DFT results

1. CaCu2Si (space group P63/mmc): r²SCAN+SOC density of states N(E) averaged over approximately EF ± 0.2 eV 0.327 states/eV per atom
2. Ti3SO5 (space group P31m, #157): HSE06+D3 computed energy gap 3.42 eV
3. Mg4Te5O3 (space group R3): PBEsol bulk elastic modulus 58 GPa
4. Ca2O5I (space group C2, #5): SevenNet-0 (machine-learned potential) E_form -1.82 eV atom⁻¹
5. Zr4C2TeSe (space group P-6m2, #187): r²SCAN electron-phonon resistivity at 300 K 19.4 μΩ-cm
6. AlPt3 (space group P-6m2, #187): WC cell volume per atom 14.9 Å³/atom
7. monoclinic HfO2 (space group P21/c, #14), +3% [100]/[010] shear strain: HSE06 computed energy gap 5.68 eV; vs experiment: unstrained HfO2 (monoclinic, P21/c): band gap = 5.7 eV
8. Li2CsF3 (space group Immm, #71), keeping the RbLi2F3 lattice: r²SCAN average distance from each atom to its closest neighbor 2.068 Å, mean Cs-site bond distance (CN = 22) 3.107 Å
9. NiIr2Sc3 (space group Cmmm, #65): r²SCAN E_form -0.93 eV atom⁻¹
10. Ga2AlInS6 (space group Cm, #8): r²SCAN min. optical phonon freq. at Γ (imag. as negative) 26.24 cm⁻¹
11. ZnSc2Sb (space group Amm2, #38), keeping the Y2ZnSb lattice: LDA (VWN) computed energy gap 0.00 eV
12. Ga3Ag2LiO6 (space group C2/m, #12): PBEsol harmonic average of the effective mass of holes over crystal directions 1.399 mₑ, isotropic shear modulus μ (Hill approximation) 42.21 GPa, isotropic Young's modulus in the Voigt–Reuss–Hill (VRH) scheme 115.1 GPa, maximum zone-centre phonon frequency ω_max of the modelled cell 672.2 cm⁻¹, Poisson's ratio νH in the Hill approximation 0.363, longitudinal wave velocity of the polycrystalline aggregate 5.596 km/s